Simulation summary

Q: What does DFT-PBEsol give for a neutral Hg vacancy (site 1 of 2) in Hg2Zn5S6Te (R3m) (42-atom cell) (remark: doubtful: the moment doesn't fit the electron count, so bands are partly filled on this k-mesh)?
A: The net spin moment of the cell is 0.633 μB and the largest spin moment on one atom is 0.068 μB.

Q: What does DFT-r2SCAN give for the neutral point defect Ni$_\text{Cu}$ in CuNi$_{5}$Ge$_{2}$ (Pbam) (periodic cell with 32 atoms)?
A: The density of states within about 0.4 eV of the Fermi level is 0.489 states/eV per atom.

Q: What does DFT-PBEsol give for a (100) slab of ScY$_{2}$Ge$_{2}$ (P4/mbm) (thickness t = 14.5 Å)?
A: The work function is 3.1 eV.

Q: What does DFT-r2SCAN give for the point defect Br$_\text{F}$ in WLiF$_{6}$ (Fm$\bar{3}$m) (sublattice concentration 1/24) (remark: doubtful: it includes the strain energy of another functional's geometry)?
A: The substitution energy is 2.9 eV.